r2SCAN+rVV10 gives Ag2MnHfSe4 [Pm] a highest magnetic moment on any atom of 4.32 μB, a saturation magnetization of 0.00 T and an energy advantage of parallel spin alignment over the best alternative arrangement of -19 meV per magnetic atom. r2SCAN+rVV10 gives KI3Br3 [P1] a net magnetic moment μ of 0.00 Bohr magnetons per atom. r2SCAN+rVV10 gives GaNaCs$_{2}$I$_{6}$ [I4/m] an atomic volume of 40.5 Å^3/atom. PBEsol gives ThLa$_{3}$ [Pm$\bar{3}$m] an Allen–Dynes logarithmic average frequency of 7.1 meV, a London penetration depth λ$_{L}$ in the clean limit of 65 nm, a clean-limit coherence length of 10 nm, a relative width of the superconducting gap distribution on the Fermi surface of 10 % and an electron–phonon coupling constant times mean square phonon energy of 129 meV². r2SCAN+rVV10 gives NiScSi [Pnma] a net magnetic moment μ of 0.00 Bohr magnetons per atom. r²SCAN gives CoFeO4 [Cmmm] a ρ$_{calc}$ of 5.71 g/cm^3, an energy of cohesion of 4.70 eV/atom and an electronic DOS g(E$_{F}$) of 0.34 per eV per atom. G₀W₀@r2SCAN, before the exciton predicts that Ta$_{2}$Na$_{2}$O$_{5}$F$_{2}$ [I4$_{1}$md] has a theoretical E$_{g}$ (G0W0, no excitonic correction) of 6.00 eV. r2SCAN+rVV10 predicts that Re2Sb4O13 [P-1] has an E$_{form}$ of -1.59 eV/atom.